Simulation summary

r2SCAN gives beryllium mercury zinc telluride (BeHg2ZnTe4) [No. 160] (+2.4% biaxial strain in (10-10), no Poisson relaxation) (remark: without LO-TO splitting) an ω_max(Γ) of 434 1/cm. BEEF-vdW predicts that silver copper antimonide (AgCuSb) [No. 216] (remark: without LO-TO splitting) has an ω_max(Γ) of 162 1/cm. LDA gives PtSeBr2 [No. 11] a harmonic average of the effective mass of holes over crystal directions of 1.181 mₑ. HSE03 predicts that La2Ir2Ni intermetallic [No. 71] has a computed Eg of 0.00 eV. HSE06 gives Al3GaC2O2 [No. 42] (ε_[010] = -0.8%, uniaxial) a computed Eg of 1.88 eV. AM05 predicts that Sr4GeSeI2 [No. 10] has an average volume per atom of 36.0 Å³ per atom. LDA predicts that Pd3Cu intermetallic [No. 139] (remark: doubtful: the average over energy may be far from the value at the Fermi level itself, and can even change the other way) has a DOS near EF (about ±0.2 eV) of 1.311 states/eV per atom. PBEsol predicts that barium magnesium bismuth fluoride (BaMgBiF) [No. 129] (remark: doubtful) has a mean electronic dielectric constant ε∞ of 8.339 and a directionally averaged long-wavelength refractive index of 2.888. r2SCAN predicts that cesium carbide (CsC2) [No. 139] has a resistivity–mean free path product in the basal plane of 625.8 10⁻¹⁶ Ω m² and a product of resistivity and electron mean free path along the c direction of 7.793 10⁻¹⁶ Ω m². r2SCAN predicts that Cu2HgSiS4 [I-42m] has an average volume per atom of 19.2 Å³ per atom. r2SCAN+rVV10 predicts that PbSi5C6 [No. 25] has a harmonic average of the effective mass of holes over crystal directions of 0.688 mₑ. r2SCAN+D3(BJ) gives CsTiO6Br [P312] (on the lattice of CsTiO6I) a min. optical phonon freq. at Γ (imag. as negative) of 55.42 1/cm, a mean electronic dielectric constant ε∞ of 3.744 and a directionally averaged long-wavelength refractive index of 1.935. PET-OMat-S (machine-learned potential) gives ZrRuZn2 intermetallic [No. 123] a min. optical phonon freq. at Γ (imag. as negative) of 76.57 1/cm. vdW-DF3-opt2 predicts that Zr2Nb2CN3 [No. 65] has a DOS near EF (about ±0.2 eV) of 0.344 states/eV per atom. PET-OMat-S (machine-learned potential) gives VWCN [No. 156] a compression modulus of 338 GPa. WC gives Mn5Si [R32] a net magnetic moment μ of 0.21 μB per atom. vdW-DF3-opt2 gives HfZrMoZn intermetallic [No. 99] a ΔEf of -0.20 eV atom⁻¹. r2SCAN gives NbAg4 intermetallic [No. 87] a min. optical phonon freq. at Γ (imag. as negative) of 112.8 1/cm. LAK gives CrMoSi4C6 [No. 156] a net magnetic moment μ of 0.17 μB per atom. GAM gives iridium palladium silicide (Ir2PdSi2) [No. 127] a ΔEf of -0.91 eV atom⁻¹. HSE06 gives Al4TiSnO10 [Amm2] a mass density of 4.295 g/cm3, an average nearest-neighbor distance ⟨dNN⟩ of 1.860 Å, an a-axis lattice constant of 9.864 Å, a unit-cell parameter b of 3.608 Å, a unit-cell parameter c of 9.442 Å and an average nearest-neighbor distance at the 6-coordinate Sn site of 2.053 Å. HSE06 gives BaMgAlSn2 [I-4m2] a compression modulus of 42 GPa. r2SCAN predicts that cesium beryllium arsenide (CsBeAs) [No. 187] (remark: doubtful) has a harmonic average of the effective mass of holes over crystal directions of 0.374 mₑ. vdW-DF-C09 gives Zr3S2Se4 [No. 146] a me* of 0.54 mₑ.